Calculated properties

Formula & Space group & System & Theory & Remark & Computed band gap [eV] & experiment \\
\hline
monoclinic Sn8SSe5Te2 & No. 6 & - & HSE06@PBE & - & 0.78 & - \\
CaGe & - & (001) surface slab, ~8 Å thick, outermost Ca replaced by Gd & LDA & - & 0.00 & - \\
rhombohedral BiAsSeTe2 & No. 160 & 2D slab, 3L & HSE06@PBE & - & 0.48 & - \\
monoclinic GaAlB2N4 & No. 8 & (010)-oriented surface, 4.2 Å thick film & PBEsol & - & 1.45 & - \\
3C-SiC & F-43m & (110) surface, 7.7 Å film, hydrogen-capped & HSE06@PBE & - & 3.03 & bulk SiC (β (cubic, 3C), F-43m): band gap 2.3 eV \\
InGaSe2 & P63mc & - & HSE06@PBE & - & 1.08 & - \\
trigonal germanium diselenide & No. 164 & 2D slab, 3L & LDA & - & 0.00 & bulk GeSe2 (amorphous): optical gap 2.25 eV \\
trigonal Sn2GeSi9 & No. 157 & - & LDA & doubtful: the gap is so narrow that the bands may be crossed or inverted & 0.09 & - \\